Computed values

crystal; space group; system; functional; margin from the conduction edge up to the lowest empty d level by G0W0 from HSE06 [eV]
LiAgCrF6; C2; start: HSE06; spin-polarised G₀W₀@HSE06; 0.00
silver chromium diselenide; R3m, rhombohedral; -; spin-polarised G₀W₀@HSE06; 0.00
Fe5O7; Cm; -; spin-polarised G₀W₀@HSE06; 0.00
AgMnF3; I4/mcm, tetragonal; start: HSE06; spin-polarised G₀W₀@HSE06; 5.93
rutile manganese(II) fluoride; -; -; spin-polarised G₀W₀@HSE06; 2.71
FePO4; Cmcm; -; spin-polarised G₀W₀@HSE06; 0.00
silver iron sulfide; I-42d, tetragonal; -; spin-polarised G₀W₀@HSE06; 0.00
rutile NiF2; P42/mnm; -; spin-polarised G₀W₀@HSE06; 0.68
RbLiMnO2; Amm2, orthorhombic; -; spin-polarised G₀W₀@HSE06; 2.01
rutile iron(II) fluoride; -; -; spin-polarised G₀W₀@HSE06; 1.73
CdCrF4; I4/mcm, tetragonal; start: HSE06; spin-polarised G₀W₀@HSE06; 2.50
NiCoF6; R-3, rhombohedral; start: HSE06; spin-polarised G₀W₀@HSE06; 0.00
spinel manganese ferrite; -; start: HSE06; spin-polarised G₀W₀@HSE06; 0.00
CoFeAlO4; Imma, orthorhombic; start: HSE06; spin-polarised G₀W₀@HSE06; 0.00
NiInF3; Pm-3m, cubic; start: HSE06; spin-polarised G₀W₀@HSE06; 0.00
VSbO4; I41md; start: HSE06; spin-polarised G₀W₀@HSE06; 1.14
Li2MnO2; P-3m1, trigonal; -; spin-polarised G₀W₀@HSE06; 1.29
AgCoF3; R-3c, rhombohedral; start: HSE06; spin-polarised G₀W₀@HSE06; 3.05
cubic perovskite potassium nickel trifluoride; -; -; spin-polarised G₀W₀@HSE06; 0.00
Mn2Ge3O8; C2/m, monoclinic; start: HSE06; spin-polarised G₀W₀@HSE06; 2.79
LiFe3O4; P-1; start: HSE06; spin-polarised G₀W₀@HSE06; 0.00
SrCrF4; I4/mcm, tetragonal; -; spin-polarised G₀W₀@HSE06; 1.29
calcite-type vanadium borate; R-3c, rhombohedral; start: HSE06; spin-polarised G₀W₀@HSE06; 0.00
KZnCrO3; R3m, rhombohedral; start: HSE06; spin-polarised G₀W₀@HSE06; 0.95